Computed values

compound, space group, case, theory, calculated E_gap [eV]
Al5 Mo3, No. 42, -, DFT-HSE06, 0.00
ordered Mg0.5Zn0.5S, No. 156, under biaxial strain of -1.2% in the (0001) plane, DFT-r2SCAN, 3.12
Br3 Ca1 I1 K2, No. 8, +1% [010] uniaxial strain, DFT-HSE06, 4.64
Al4 Ba1 Ge1 Si2, No. 123, -, optB88-vdW, 0.00